rhombohedral InVF2 (R-3m, rhombohedral) | r2SCAN+U+rVV10 | electrons per atom (filled shells, F 2p) 5.6 | band centre from the Fermi level (filled shells, F 2p) -8.29 eV